Calculated properties

| Compound | Space group | Case | Theory | Result |
|---|---|---|---|---|
| Cd2SeTe | P4/nmm, #129 | starting from the P4/nmm structure | r2SCAN+rVV10 | computed energy band gap 0.00 eV |
| VSe2 | R-3m | - | PBE+D3(BJ) | density 6.018 g/cm3; average nearest-neighbor distance 2.470 Å; unit cell dimension a 3.281 Å; length of lattice vector c 18.55 Å; average nearest-neighbor distance at the 6-coordinate V site 2.470 Å |